At the MACE-MPA-0 (machine-learned potential) level, RuCo2CuNiAl5 [Amm2] shows a lowest optical phonon at the zone centre (negative if imaginary) of 72.38 cm⁻¹.

According to MACE-MPA-0 (machine-learned potential), Ni4AgGa [Cmmm] has a shear modulus (Hill average) of 61.73 GPa, a Young's modulus (Hill average) of 164.0 GPa, a Poisson's ratio (Hill average) of 0.328, a longitudinal speed of sound in a polycrystal of 5.136 km/s, a transverse speed of sound in a polycrystal of 2.598 km/s and an elastic Debye temperature of 373.9 K.